DFT results

[r2SCAN with the coupling to phonons] Sc2Mg3Ti2B12N (R3m): r2SCAN Sommerfeld coefficient = 10.78 mJ/(mol K²)
[r2SCAN with the coupling to phonons] NiP2 (Pnnm): r2SCAN Sommerfeld coefficient = 1.62 mJ/(mol K²)
[r2SCAN with the coupling to phonons] Sc5O4 (#164): r2SCAN Sommerfeld coefficient = 20.76 mJ/(mol K²)
[r2SCAN with the coupling to phonons] TbCu2Al (#225): r2SCAN Sommerfeld coefficient = 4.83 mJ/(mol K²)
[r2SCAN with the coupling to phonons] Y2Mg2Ru (#139): r2SCAN Sommerfeld coefficient = 6.61 mJ/(mol K²)
[r2SCAN with the coupling to phonons] Rb3Po4O12 (Im-3m): r2SCAN Sommerfeld coefficient = 8.79 mJ/(mol K²)
[r2SCAN with the coupling to phonons] Ti3C2Se (P-3m1): r2SCAN Sommerfeld coefficient = 6.10 mJ/(mol K²)
[r2SCAN with the coupling to phonons] Ba2Pt2Ag (#71): r2SCAN Sommerfeld coefficient = 4.87 mJ/(mol K²)